Calculated properties

We ran r²SCAN-D4//ωB97X-D3(BJ) on the gas-phase ligand exchange via proton transfer SnCl4 + (CH3)2NNH2 → Sn(CH3N(CH3)NH)Cl3 + HCl (remark: the same calculation in ωB97M-V missed its lab check on activation energies; the saddle lies below the separated products) and found that its enthalpy of activation at 298 K (singlet pathway, from separated reactants) is 35.2 kJ/mol.

We ran r²SCAN-D4//ωB97X-D3(BJ) on the gas-phase protolysis RuF5 + CH3CH(CH3)OH → Ru(CH3CH(CH3)O)F4 + HF (remark: the same calculation in ωB97M-V missed its lab check on activation energies; the saddle lies below the separated products) and found that its quartet-path enthalpy barrier at 298 K measured from the separated reactants is -107.2 kJ/mol.

When the exchange reaction SnH(CH3)3(g) + BH3(g) → SnH2(CH3)2(g) + BH2CH3(g) is calculated with ωB97M-V//ωB97X-D3(BJ) (remark: not checked against measurements), the enthalpy of activation at 298 K (singlet pathway, from separated reactants) is 22.1 kJ/mol.

When the gas-phase protolysis ReF6 + HCOOH → Re(HCOO)F5 + HF is calculated with r²SCAN-D4//ωB97X-D3(BJ) (remark: the same calculation in ωB97M-V missed its lab check on activation energies; strong spin-orbit coupling is left out), the doublet TS enthalpy relative to isolated reactants (T = 298 K) is 32.5 kJ/mol.

When the reaction of Ti(OH)Cl3 with H2O to form Ti(OH)2Cl2 and HCl in the gas phase is calculated with PBE0-D3(BJ)//ωB97X-D3(BJ) (remark: the same calculation in ωB97M-V missed its lab check on activation energies), the enthalpy of activation at 298 K (singlet pathway, from separated reactants) is 28.8 kJ/mol.

When the gas-phase ligand exchange Ni(tmeda)Cl2 + SiH2I2 → Ni(tmeda)ClI + SiH2ClI (tmeda: tetramethylethylenediamine) is calculated with ωB97M-V//ωB97X-D3(BJ) (remark: not checked against measurements), the ΔH‡(298 K) relative to separated reactants on the triplet surface is 32.1 kJ/mol.

We ran ωB97M-V//ωB97X-D3(BJ) on the gas-phase abstraction reaction between Cu(Me-amd) and OH producing Cu(CH3NC(CH2)NCH3) plus H2O (Me-amd: N,N'-dimethylacetamidinate) (remark: this method missed its lab check on activation energies) and found that its doublet TS enthalpy relative to isolated reactants (T = 298 K) is -65.7 kJ/mol.

We ran ωB97M-V//ωB97X-D3(BJ) on the gas-phase ligand exchange via proton transfer Sn(CH3)4 + CH3C(O)OH → Sn(CH3C(O)O)(CH3)3 + CH4 (remark: this method missed its lab check on activation energies) and found that its enthalpy of activation at 298 K (singlet pathway, from separated reactants) is 100.4 kJ/mol.

When the bimolecular gas-phase insertion step SiCl2 + W(CH3)6 → W(SiCl2CH3)(CH3)5 is calculated with PBE0-D3(BJ)//ωB97X-D3(BJ) (ωB97X-V for some structures) (remark: the same calculation in ωB97M-V missed its lab check on activation energies), the enthalpy of activation at 298 K (singlet pathway, from separated reactants) is -15.4 kJ/mol.

We ran PW6B95-D3(BJ)//ωB97X-D3(BJ) on the gas-phase ligand exchange NiH(tmeda)Cl + BH3 → NiH2(tmeda) + BH2Cl (tmeda: tetramethylethylenediamine) (remark: not checked against measurements; the saddle lies below the separated products; a ground state's spin is unsure) and found that its enthalpy of activation at 298 K (singlet pathway, from separated reactants) is 9.4 kJ/mol.

When the gas-phase oxidative addition Cu(hfac) + H2O → CuH(hfac)(OH) (hfac: hexafluoroacetylacetonate) is calculated with ωB97M-V//ωB97X-D3(BJ) (remark: this method missed its lab check on activation energies; the saddle lies below the product), the enthalpy of activation at 298 K (singlet pathway, from separated reactants) is 120.3 kJ/mol.

We ran PBE0-D3(BJ)//ωB97X-D3(BJ) on the protolysis reaction HI + SiI(CH3)2(N(CH3)2) → CH4 + SiI2(CH3)(N(CH3)2) in the gas phase (remark: the same calculation in ωB97M-V missed its lab check on activation energies) and found that its enthalpy of activation at 298 K (singlet pathway, from separated reactants) is 150.6 kJ/mol.

When the exchange reaction GaF3(g) + SiCl(CH3)3(g) → GaClF2(g) + SiF(CH3)3(g) is calculated with r²SCAN-D4//ωB97X-D3(BJ) (remark: not checked against measurements), the enthalpy of activation at 298 K (singlet pathway, from separated reactants) is -38.5 kJ/mol.

We ran r²SCAN-D4//ωB97X-D3(BJ) on the reaction of Sn(CH3)2Cl2 with HCl to form Sn(CH3)Cl3 and CH4 in the gas phase (remark: the same calculation in ωB97M-V missed its lab check on activation energies) and found that its enthalpy of activation at 298 K (singlet pathway, from separated reactants) is 92.1 kJ/mol.

We ran CCSD(T)//ωB97X-D3(BJ) on the reaction of GeCl2(OH)2 with H2O to form GeCl(OH)3 and HCl in the gas phase (remark: the same calculation in ωB97M-V missed its lab check on activation energies; part of the path wasn't followed, so the barrier may be higher; its basis overbinds saddles with such heavy atoms, so the barrier is probably too low) and found that its enthalpy of activation at 298 K (singlet pathway, from separated reactants) is 51.4 kJ/mol.

We ran r²SCAN-D4//ωB97X-D3(BJ) on the reaction of NbF4I with HI to form NbF3I2 and HF in the gas phase (remark: the same calculation in ωB97M-V missed its lab check on activation energies; the saddle lies below the separated products) and found that its enthalpy of activation at 298 K (singlet pathway, from separated reactants) is 26.6 kJ/mol.

When the gas-phase ligand exchange Cu(acac)2 + Al(CH3)3 → Cu(acac)(CH3) + Al(acac)(CH3)2 (acac: acetylacetonate) is calculated with ωB97M-V//ωB97X-D3(BJ) (remark: not checked against measurements), the doublet TS enthalpy relative to isolated reactants (T = 298 K) is -10.8 kJ/mol.

When the gas-phase ligand exchange via proton transfer ScBr3 + CH3C(O)OH → Sc(CH3C(O)O)Br2 + HBr is calculated with r²SCAN-D4//ωB97X-D3(BJ) (remark: the same calculation in ωB97M-V missed its lab check on activation energies; the saddle lies below the separated products), the enthalpy of activation at 298 K (singlet pathway, from separated reactants) is -87.1 kJ/mol.

We ran ωB97M-V//ωB97X-D3(BJ) on the gas-phase protolysis Ta(CH3)3Cl2 + PH3 → Ta(CH3)3(PH2)Cl + HCl (remark: this method missed its lab check on activation energies; the saddle lies below the separated products) and found that its enthalpy of activation at 298 K (singlet pathway, from separated reactants) is 139.8 kJ/mol.

When the reaction of Nb(CH3O)5 with HCl to form Nb(CH3O)4Cl and CH3OH in the gas phase is calculated with ωB97M-V//ωB97X-D3(BJ) (remark: this method missed its lab check on activation energies), the enthalpy of activation at 298 K (singlet pathway, from separated reactants) is -27.0 kJ/mol.

We ran ωB97M-V//ωB97X-D3(BJ) on the reaction of Zr(OH)2Cl2 with H2O to form Zr(OH)3Cl and HCl in the gas phase (remark: this method missed its lab check on activation energies; the saddle lies below the separated products) and found that its enthalpy of activation at 298 K (singlet pathway, from separated reactants) is 17.8 kJ/mol.

We ran PBE0-D3(BJ)//ωB97X-D3(BJ) on the reaction of BCl(OH)2 with H2O to form B(OH)3 and HCl in the gas phase (remark: the same calculation in ωB97M-V missed its lab check on activation energies) and found that its enthalpy of activation at 298 K (singlet pathway, from separated reactants) is 40.6 kJ/mol.

When the O-transfer channel of the gas-phase IrCl(CO)2 + N2O reaction leading to IrOCl(CO)2 + N2 is calculated with CCSD(T)//ωB97X-D3(BJ) (remark: the same calculation in ωB97M-V missed its lab check on activation energies; strong spin-orbit coupling is left out; a far lower saddle may exist; its basis overbinds saddles with such heavy atoms, so the barrier is probably too low), the ΔH‡(298 K) relative to separated reactants on the triplet surface is 191.6 kJ/mol.

When the gas-phase oxidative addition of CH3CH2I to the acetylacetonate complex Ir(C2H4)(acac), yielding the iodine-bearing product Ir(C2H4)(C2H5)(acac)I (acac: acetylacetonate) is calculated with ωB97M-V//ωB97X-D3(BJ) (remark: this method missed its lab check on activation energies; backside and radical paths weren't searched), the enthalpy of activation at 298 K (singlet pathway, from separated reactants) is -41.2 kJ/mol.

When the vapor-phase protolysis CrO2Cl2 + HN(CH3)2 -> CrO2(N(CH3)2)Cl + HCl is calculated with ωB97M-V//ωB97X-D3(BJ) (remark: this method missed its lab check on activation energies), the enthalpy of activation at 298 K (singlet pathway, from separated reactants) is 29.4 kJ/mol.

When the gas-phase reaction MoOCl4 + Si(OCH3)(OSiH3)3 → Mo(OSi(OSiH3)3)(CH3O)Cl4 (second reactant: a molecular model of a methoxy group; surface modeled: silica) is calculated with r²SCAN-D4//ωB97X-D3(BJ) (ωB97X-V for some structures) (remark: not checked against measurements), the enthalpy of activation at 298 K (singlet pathway, from separated reactants) is 40.1 kJ/mol.

We ran PBE0-D3(BJ)//ωB97X-D3(BJ) on the gas-phase abstraction Ru(MeCp)2 + CH3 → Ru(cyclo[C(CH2)CHCHCHCH])(MeCp) + CH4 (remark: the same calculation in ωB97M-V missed its lab check on activation energies) and found that its doublet TS enthalpy relative to isolated reactants (T = 298 K) is 26.0 kJ/mol.

When the reaction of SiCl3I with HI to form SiCl2I2 and HCl in the gas phase is calculated with PBE0-D3(BJ)//ωB97X-D3(BJ) (remark: the same calculation in ωB97M-V missed its lab check on activation energies), the enthalpy of activation at 298 K (singlet pathway, from separated reactants) is 153.4 kJ/mol.

When the exchange reaction ScBr3(g) + SiH2I2(g) → ScBr2I(g) + SiH2BrI(g) is calculated with r²SCAN-D4//ωB97X-D3(BJ) (remark: not checked against measurements), the enthalpy of activation at 298 K (singlet pathway, from separated reactants) is 10.2 kJ/mol.

We ran ωB97M-V//ωB97X-D3(BJ) on the gas-phase ligand exchange via proton transfer TaCl5 + CH3C(O)OH → Ta(CH3C(O)O)Cl4 + HCl (remark: this method missed its lab check on activation energies; part of the path wasn't followed, so the barrier may be higher) and found that its enthalpy of activation at 298 K (singlet pathway, from separated reactants) is -12.6 kJ/mol.

We ran PBE0-D3(BJ)//ωB97X-D3(BJ) (ωB97X-V for some structures) on the O-transfer channel of the gas-phase Co(CH2CHCH2)(CO)2 + N2O reaction leading to CoO(CH2CHCH2)(CO)2 + N2 (remark: the same calculation in ωB97M-V missed its lab check on activation energies; spin-contaminated; a far lower saddle may exist) and found that its enthalpy of activation at 298 K (singlet pathway, from separated reactants) is 131.6 kJ/mol.

We ran ωB97M-V//ωB97X-D3(BJ) on the gas-phase protolysis TaI5 + CH3SH → Ta(CH3S)I4 + HI (remark: this method missed its lab check on activation energies) and found that its enthalpy of activation at 298 K (singlet pathway, from separated reactants) is 21.0 kJ/mol.